Computed values

the aqueous cleavage of the Si-O bond of Si(OCH3)2(CH2OC(O)(C(CH3)(=CH2)))-OCH3 by OH⁻, 3 further explicit waters, etchant at 1 mol/L, associative path by ωB97M-V/C-PCM//B3LYP-D4 (remark: this method missed its lab check) → activation free energy at 25 °C (largest rise from the reactants or any earlier minimum) 56.0 kJ mol⁻¹, log10 of the Eyring rate constant per bond (s⁻¹) at 25 °C and 1 M etchant 3.0
H3O⁺-assisted hydrolysis of Si(OSiH3)(OH)2–OSiH3 (a cluster mimicking SiO2) at the Si–O bond in water, 3 additional explicit waters, etchant concentration 1 mol/L, associative mechanism, alternative to the lowest-energy path located by ωB97M-V/C-PCM//B3LYP-D4 (remark: this method missed its lab check; probably too high, as the hydronium must stay beside the bond) → activation free energy at 25 °C (largest rise from the reactants or any earlier minimum) 91.4 kJ mol⁻¹
reaction of Si(OH)3–OSiH3 (model compound for SiO2) with HF and the H3O⁺ ion that cleaves the Si–O linkage in water, microsolvated by 3 additional H2O, c(preassociated etchant) = 1 mol/L, associative path by r2SCAN-D4/SMD//B3LYP-D4 (remark: this method missed its lab check) → activation free energy at 25 °C (largest rise from the reactants or any earlier minimum) 60.1 kJ mol⁻¹, base-10 logarithm of the per-bond Eyring rate in s⁻¹ at 25 °C and a pre-associated etchant concentration of 1 mol L⁻¹ 2.3
Si–N bond rupture upon HCl attack on the silicon nitride model compound Si(NH2)2F-NHSiH3 in aqueous media, microsolvated by 3 additional H2O, c(preassociated etchant) = 1 mol/L, associative path by r2SCAN-D4/SMD//B3LYP-D4 (remark: this method missed its lab check; probably overstates the barrier, as another protonated group would leave first; ωB97M-V's Si-N barriers are far below those from measured etch rates) → activation free energy at 25 °C (largest rise from the reactants or any earlier minimum, on or off the pathway) 115.7 kJ mol⁻¹, base-10 logarithm of the per-bond Eyring rate in s⁻¹ at 25 °C and a pre-associated etchant concentration of 1 mol L⁻¹ -7.5
Si–N bond rupture upon NH3 attack on the silicon nitride model compound Si(NH2)2F-NHSiH3 in aqueous media, 3 additional explicit water molecules, 1 M etchant, associative mechanism by ωB97M-V/SMD//B3LYP-D4 (remark: this method missed its lab check; probably overstates the barrier, as another protonated group would leave first; ωB97M-V's Si-N barriers are far below those from measured etch rates) → activation free energy at 25 °C (largest rise from the reactants or any earlier minimum) 90.1 kJ mol⁻¹, log10 of the Eyring rate constant per bond (s⁻¹) at 25 °C and 1 M etchant -3.0, log_10 of the second-order transition-state theory rate constant per bond in M⁻¹ s⁻¹ (25 °C, dilute limit) 0.1
aqueous Si-C bond scission in Si(OSiH3)3-CH3 (low-k OSG cluster model) by 2 HF, 3 additional explicit water molecules, 1 M preassociated etchant, alternative associative pathway, not the lowest path found by r2SCAN-D4/SMD//B3LYP-D4 (remark: this method missed its lab check) → activation free energy at 25 °C (largest rise from the reactants or any earlier minimum) 164.6 kJ mol⁻¹
the aqueous cleavage of the Si-N bond of SiF3-NHSiH3 (a cluster model of silicon nitride) by HF2⁻, 3 further explicit waters, etchant at 1 mol/L, associative path by ωB97M-V/SMD//B3LYP-D4 (remark: this method missed its lab check; ωB97M-V's Si-N barriers are far below those from measured etch rates) → activation free energy at 25 °C (largest rise from the reactants or any earlier minimum, on or off the pathway) 25.8 kJ mol⁻¹, log10 of the Eyring rate constant per bond (s⁻¹) at 25 °C and 1 M etchant 8.3
Si-N bond breaking by aqueous N(CH3)4⁺/OH⁻ etchant in the Si nitride model cluster Si(OH)3-NH2, microsolvated by 3 additional H2O, c(preassociated etchant) = 1 mol/L, associative path by ωB97M-V/C-PCM//B3LYP-D4 (remark: this method missed its lab check; ωB97M-V's Si-N barriers are far below those from measured etch rates) → activation free energy at 25 °C (largest rise from the reactants or any earlier minimum) 61.8 kJ mol⁻¹, base-10 logarithm of the per-bond Eyring rate in s⁻¹ at 25 °C and a pre-associated etchant concentration of 1 mol L⁻¹ 2.0
aqueous cleavage of the In-O bond of [In(OH)3-OSi(OH)3]⁻ (a cluster model of a silicate of In) by H2O2 (keeping its O-O bond), with 3 extra explicit water molecules and 1 M etchant, route where the new group first attaches to the metal by PBE0-D3(BJ)/SMD//B3LYP-D4 (remark: this method missed its lab check; the metal has fewer neighbors than in many solids, so may react far more easily than its film; the metal may hold too few waters; ωB97M-V's barriers on metals are below measured ones; forms with a further bridge, which can be much lower, were left out) → activation free energy at 25 °C (largest rise from the reactants or any earlier minimum) 36.6 kJ mol⁻¹, log10 of the Eyring rate constant per bond (s⁻¹) at 25 °C and 1 M etchant 6.4
aqueous oxidation of the Si-H bond of Si(OSiH3)3-H (a cluster model of silicon's native oxide) by H2O2 with H3O⁺, 3 further explicit waters, etchant at 1 mol/L, its parts already together, a second alternative to the lowest path found, multistep oxidation by r2SCAN-D4/SMD//B3LYP-D4 (remark: this method missed its lab check) → activation free energy at 25 °C (largest rise from the reactants or any earlier minimum) 84.6 kJ mol⁻¹
Si(NH2)F2-N(SiH3)2 + H2O reaction in aqueous solution (Si–N cleavage, silicon nitride cluster model), microsolvated by 3 additional waters, in pure water, associative channel by PBE0-D3(BJ)/SMD//B3LYP-D4 (remark: this method missed its lab check; probably overstates the barrier, as another protonated group would leave first; ωB97M-V's Si-N barriers are far below those from measured etch rates) → activation free energy at 25 °C (largest rise from the reactants or any earlier minimum) 47.3 kJ mol⁻¹, log10 of the pseudo-first-order Eyring rate constant per bond in s⁻¹ at 25 °C in pure water 4.5
the aqueous cleavage of the Si-F bond of Si(OH)3-F by water (helped by F⁻), 3 further explicit waters, etchant at 1 mol/L, associative path by PBE0-D3(BJ)/SMD//B3LYP-D4 (remark: this method missed its lab check) → activation free energy at 25 °C (largest rise from the reactants or any earlier minimum) 60.0 kJ mol⁻¹, log10 of the Eyring rate constant per bond (s⁻¹) at 25 °C and 1 M etchant 2.3
aqueous cleavage of the Si-O bond of Si(OH)-O at a corner of the cage Si4O6, whose other corners bear H (a cluster model of SiO2) by OH⁻, 3 additional explicit water molecules, 1 M etchant, associative mechanism by PBE0-D3(BJ)/SMD//B3LYP-D4 (remark: this method missed its lab check) → activation free energy at 25 °C (largest rise from the reactants or any earlier minimum) 64.5 kJ mol⁻¹, log10 of the Eyring rate constant per bond (s⁻¹) at 25 °C and 1 M etchant 1.5
Si–N scission reaction between F⁻ and a water-solvated silicon nitride cluster (Si(NH2)(OH)2-NHSiH3), 3 additional explicit waters, etchant concentration 1 mol/L, associative mechanism, alternative to the lowest-energy path located by PBE0-D3(BJ)/SMD//B3LYP-D4 (remark: this method missed its lab check; ωB97M-V's Si-N barriers are far below those from measured etch rates) → activation free energy at 25 °C (largest rise from the reactants or any earlier minimum) 70.6 kJ mol⁻¹
Si–O bond cleavage in Si(OH)F2-OSiH3 (a cluster model of SiO2) by HF2⁻ in aqueous solution, no further explicit waters, etchant at 1 mol/L, associative path by PBE0-D3(BJ)/SMD//B3LYP-D4 (remark: this method missed its lab check; with so few waters the separated reactants lie too high, so the etchant seems too reactive) → activation free energy at 25 °C (largest rise from the reactants or any earlier minimum) 44.7 kJ mol⁻¹, log10 of the Eyring rate constant per bond (s⁻¹) at 25 °C and 1 M etchant 5.0
the aqueous cleavage of the Si-O bond of Si(CH3)3-OSi(OH)3 (a cluster model of a silylated oxide or low-k film) by HF with HCl, 3 further explicit waters, etchant at 1 mol/L, its parts already together, direct path with no adduct by ωB97M-V/C-PCM//B3LYP-D4 (remark: this method missed its lab check) → activation free energy at 25 °C (largest rise from the reactants or any earlier minimum) 91.1 kJ mol⁻¹, base-10 logarithm of the per-bond Eyring rate in s⁻¹ at 25 °C and a pre-associated etchant concentration of 1 mol L⁻¹ -3.2
aqueous cleavage of the Si-N bond of Si(NH2)2(OH)-NHSiH3 (a cluster model of silicon nitride) by HO2⁻ (keeping its O-O bond), 3 additional explicit water molecules, 1 M etchant, associative mechanism by LC-ωPBE-D3(BJ)/SMD//B3LYP-D4 (remark: this method missed its lab check; ωB97M-V's Si-N barriers are far below those from measured etch rates) → activation free energy at 25 °C (largest rise from the reactants or any earlier minimum) 49.6 kJ mol⁻¹, log10 of the Eyring rate constant per bond (s⁻¹) at 25 °C and 1 M etchant 4.1
aqueous cleavage of the Si-O bond of Si(OH)2-O in the ring Si(OH)2O(Si(OH)2O)2 (a cluster model of strained SiO2) by water, 3 additional explicit water molecules, pure water, associative pathway, not the lowest one found by LC-ωPBE-D3(BJ)/SMD//B3LYP-D4 (remark: this method missed its lab check) → activation free energy at 25 °C (largest rise from the reactants or any earlier minimum) 104.3 kJ mol⁻¹
B–O bond cleavage in B(OH)2-OB(OH)2 (a cluster model of B2O3) by OH⁻ in aqueous solution, 3 additional explicit water molecules, 1 M etchant, associative mechanism by r2SCAN-D4/SMD//B3LYP-D4 (remark: this method missed its lab check) → activation free energy at 25 °C (largest rise from the reactants or any earlier minimum) 39.1 kJ mol⁻¹, log10 of the Eyring rate constant per bond (s⁻¹) at 25 °C and 1 M etchant 5.9
water attack on cluster-modeled SiCN (Si(NH2)3-NHSi(CH3)3) with Si-N bond rupture in aqueous solution, microsolvated by 3 additional waters, in pure water, associative channel by ωB97M-V/C-PCM//B3LYP-D4 (remark: this method missed its lab check; ωB97M-V's Si-N barriers are far below those from measured etch rates) → activation free energy at 25 °C (largest rise from the reactants or any earlier minimum) 86.4 kJ mol⁻¹, log10 of the pseudo-first-order Eyring rate constant per bond in s⁻¹ at 25 °C in pure water -2.3
aqueous cleavage of the As-O bond of As(OH)2-OAs(OH)2 (a cluster model of the native oxide of a III-V compound of As) by HF with H3O⁺, reactants plus 3 explicit H2O, preformed etchant complex conc. 1 M, direct non-adduct route by ωB97M-V/C-PCM//B3LYP-D4 (remark: this method missed its lab check) → activation free energy at 25 °C (largest rise from the reactants or any earlier minimum) 57.6 kJ mol⁻¹, base-10 logarithm of the per-bond Eyring rate in s⁻¹ at 25 °C and a pre-associated etchant concentration of 1 mol L⁻¹ 2.7
hydrolytic cleavage of the silicon–carbon bond in Si(OH)3-CH2SiH3 (a molecular model for SiC or SiCO) by liquid water, extra explicit H2O: 2, medium: pure water, mechanism: direct with no adduct by DLPNO-CCSD(T)/CBS//B3LYP-D4 plus ωB97M-V/SMD solvation (remark: this method missed its lab check) → activation free energy at 25 °C (largest rise from the reactants or any earlier minimum) 202.6 kJ mol⁻¹, log10 of the pseudo-first-order Eyring rate constant per bond in s⁻¹ at 25 °C in pure water -22.7
H3O⁺-mediated Si–N hydrolysis in the SiN_x cluster model SiF3-N(SiH3)2 in aqueous acid, 3 additional explicit water molecules, 1 M etchant, associative mechanism by r2SCAN-D4/SMD//B3LYP-D4 (remark: this method missed its lab check; ωB97M-V's Si-N barriers are far below those from measured etch rates) → activation free energy at 25 °C (largest rise from the reactants or any earlier minimum) 58.8 kJ mol⁻¹, log10 of the Eyring rate constant per bond (s⁻¹) at 25 °C and 1 M etchant 2.5
the aqueous cleavage of the Si-O bond of Si(OH)2F-OSi(OH)3 (a cluster model of SiO2) by OH⁻, 3 further explicit waters, etchant at 1 mol/L, associative path by DLPNO-CCSD(T)/CBS//B3LYP-D4 plus ωB97M-V/SMD solvation (remark: this method missed its lab check) → activation free energy at 25 °C (largest rise from the reactants or any earlier minimum) 44.3 kJ mol⁻¹, log10 of the Eyring rate constant per bond (s⁻¹) at 25 °C and 1 M etchant 5.0